Computed values

Crystal; Symmetry; System; Method; Remark; Result
CsAgCl2; P4/nmm; -; HSE06; -; calculated smallest direct gap 3.999 eV
tetragonal CaSeO4 (calcium selenate); I4_1/amd; -; mBEEF; -; volume 14.2 Å³/atom
ScAl4N5; I-4m2; -; PET-MAD-S 1.6+D3(BJ) (machine-learned potential); without LO-TO splitting; highest zone-center phonon 838 cm-1
trigonal SrWF6; P312; -; PBEsol+U; -; "shear modulus (Hill average) 10.21 GPa; Young's modulus (Hill average) 27.21 GPa; elastic constant C11 29.66 GPa; elastic constant C12 19.85 GPa; elastic constant C13 26.96 GPa; elastic constant C33 58.09 GPa"
HfIrAuSn; I-4m2; -; LDA; -; "density of states within about 0.2 eV of the Fermi level 0.390 states/eV per atom; mean Fermi velocity 3.043 10⁵ m/s"
rhombohedral Ag2CdSnBr6; R3; -; vdW-DF3-opt1; -; volume 28.4 Å³/atom
tetragonal Hf2ZrAg; P4/mmm; -; r2SCAN+rVV10; -; volume 20.8 Å³/atom
rhombohedral RbTlSe; R3m; constrained to the RbTlS lattice; vdW-DF-C09; -; calculated band gap 1.46 eV